DFT results

C40 tantalum disilicide in P6422 (+1% uniaxial strain along [11-20]) was studied in GGA-PBEsol, where its density of states within about 0.2 eV of the Fermi level equals 0.364 states/eV per atom, its energy relative to the unstrained cell equals 1.537 meV/atom and its uniaxial stress, positive in tension equals 3.509 GPa.

CuNi4In in P-6m2 was studied in r²SCAN, where its density of states within about 0.2 eV of the Fermi level equals 0.779 states/eV per atom.

TaNi6As in P4/mmm was studied in r²SCAN, where its density of states within about 0.2 eV of the Fermi level equals 0.723 states/eV per atom.

Within vdW-DF-cx, Ni2Fe2Co3Mn in P-4m2 (remark: not the ground state) is found to have a density of states within about 0.2 eV of the Fermi level of 1.150 states/eV per atom, a spin polarisation near the Fermi level of 2.36 % and a largest spin moment on one atom of 2.231 μB.

PbSi4C4Sn in Cm was studied in rMS-RPBEl, where its density of states within about 0.2 eV of the Fermi level equals 0.148 states/eV per atom.

PtCuAl3 in I4mm was studied in v2-sregTM, where its density of states within about 0.2 eV of the Fermi level equals 0.252 states/eV per atom.

Within GGA-PBEsol, TlSrO3 in Pm-3m is found to have a density of states within about 0.2 eV of the Fermi level of 0.291 states/eV per atom, a shear modulus (Hill average) of 47.67 GPa, a Young's modulus (Hill average) of 125.3 GPa, an elastic constant C11 of 216.8 GPa, an elastic constant C12 of 60.61 GPa and an elastic constant C44 of 33.86 GPa.

Pt5Nb3 in P4/mmm was studied in HSE, where its density of states within about 0.2 eV of the Fermi level equals 0.462 states/eV per atom.

Within optB88-vdW, Pb3CGe2 in Imm2 (at 6 GPa) is found to have a density of states within about 0.2 eV of the Fermi level of 0.151 states/eV per atom.

Within r²SCAN, Y4SeO2 in R-3m (+0.5% biaxial strain in the (11-20) plane) is found to have a density of states within about 0.2 eV of the Fermi level of 0.432 states/eV per atom, an energy relative to the unstrained cell of 0.563 meV/atom and a mean in-plane stress, positive in tension of 0.912 GPa.

NiPdGe2 in P21/m (-3.6% uniaxial strain along [001], other dimensions held) was studied in BLYP, where its density of states within about 0.2 eV of the Fermi level equals 0.308 states/eV per atom.

Within rSCAN, ordered Hf2In0.5Ga0.5 in Cmmm is found to have a density of states within about 0.2 eV of the Fermi level of 0.365 states/eV per atom.

Within r²SCAN, Hf2B3C in Imm2 is found to have a density of states within about 0.2 eV of the Fermi level of 0.272 states/eV per atom.

Within WC, PtNiBa2Se6 in P-3m1 is found to have a density of states within about 0.2 eV of the Fermi level of 0.397 states/eV per atom.

NiIrSr in Imma (+1.6% uniaxial strain along [100], other dimensions held) was studied in HSE12s+SOC, where its density of states within about 0.2 eV of the Fermi level equals 0.469 states/eV per atom.

Zn3Ir2Y in P6/mmm was studied in HSE12s+SOC, where its density of states within about 0.2 eV of the Fermi level equals 0.603 states/eV per atom.

Within rMS-RPBEl, AlMn3Cr2 in P4/mmm (at 7.5 GPa) is found to have a density of states within about 0.2 eV of the Fermi level of 0.479 states/eV per atom.

Within GGA-PBEsol, SmAsSe in P4/nmm (-1.2% biaxial strain in the (001) plane) is found to have a density of states within about 0.2 eV of the Fermi level of 2.773 states/eV per atom, a spin polarisation near the Fermi level of 88.88 %, a largest spin moment on one atom of 5.190 μB, an energy relative to the unstrained cell of 3.337 meV/atom and a mean in-plane stress, positive in tension of -1.901 GPa.

Within r²SCAN-L, AgCaS2 in P4/mmm is found to have a density of states within about 0.2 eV of the Fermi level of 0.364 states/eV per atom and a mean Fermi velocity of 5.970 10⁵ m/s.

Within GGA-PBEsol, Ti5Mo4 in P-3m1 (-1.2% biaxial strain in the (10-10) plane) is found to have a density of states within about 0.2 eV of the Fermi level of 1.192 states/eV per atom, an energy relative to the unstrained cell of 2.613 meV/atom and a mean in-plane stress, positive in tension of -2.530 GPa.

In5N4P in R3m was studied in r²SCAN-L, where its density of states within about 0.2 eV of the Fermi level equals 0.068 states/eV per atom.

SnAgRhMn in F-43m was studied in MS1, where its density of states within about 0.2 eV of the Fermi level equals 0.451 states/eV per atom, its mean Fermi velocity equals 6.874 10⁵ m/s, its spin polarisation near the Fermi level equals -8.54 % and its largest spin moment on one atom equals 4.062 μB.

Within r²SCAN-L, PbTi2N in R-3m is found to have a density of states within about 0.2 eV of the Fermi level of 0.598 states/eV per atom and a mean Fermi velocity of 4.315 10⁵ m/s.

VO2 (vanadium dioxide) in Fm-3m was studied in r²SCAN, where its density of states within about 0.2 eV of the Fermi level equals 0.635 states/eV per atom, its mean Fermi velocity equals 1.471 10⁵ m/s, its spin polarisation near the Fermi level equals 100 % and its largest spin moment on one atom equals 1.177 μB.